DFT results

1. 2-atom niobium nucleus on clean θ-TaN(0001) (Ta-terminated), lowest-energy structure lying parallel to the surface: GGA-PBEsol shortest Nb-Nb distance within the cluster 2.29 Å, shortest distance to a surface Ta atom 2.59 Å, net Bader charge on the cluster -0.13 e, net Hirshfeld spin moment on the cluster 0.0 μB, adhesion energy against the free cluster frozen in this shape (positive if bound) 9.74 eV
2. Nb5/Al(111), lowest-energy non-flat-lying structure: r²SCAN+rVV10 shortest Nb-Nb distance within the cluster 2.43 Å, shortest distance to a surface Al atom 2.54 Å, net Hirshfeld spin moment on the cluster 0.0 μB, adhesion energy against the free cluster frozen in this shape (positive if bound) 10.64 eV
3. 2-atom Nb cluster on CH₃-terminated Si(111), with one CH₃ per top-layer Si atom, lowest-energy structure lying parallel to the surface: r²SCAN+rVV10 shortest Nb-Nb distance within the cluster 2.09 Å, shortest distance to a surface H atom 2.21 Å, net Bader charge on the cluster 0.18 e, net Hirshfeld spin moment on the cluster 0.0 μB, adhesion energy against the free cluster frozen in this shape (positive if bound) 0.60 eV
4. a 3-atom Nb cluster on β-Si3N4(10-10) with 4.5 NH2 and 4.5 NH per nm², lowest flat-lying form: r²SCAN+rVV10 (remark: the flat form isn't level) shortest Nb-Nb distance within the cluster 2.33 Å, shortest distance to a surface N atom 2.21 Å, net Bader charge on the cluster 0.96 e, net Hirshfeld spin moment on the cluster 0.9 μB, adhesion energy against the free cluster frozen in this shape (positive if bound) 3.66 eV
5. Nb_3/InP(110) (clean surface), lowest-energy structure found, surface reactions included: r²SCAN+rVV10 (remark: an atom lies within the surface; it reacts with the surface, and a lower structure may well be missing) shortest Nb-Nb distance within the cluster 2.79 Å, shortest distance to a surface P atom 2.37 Å, net Bader charge on the cluster 3.29 e, net Hirshfeld spin moment on the cluster 0.5 μB, adhesion energy against the free cluster frozen in this shape (positive if bound) 14.39 eV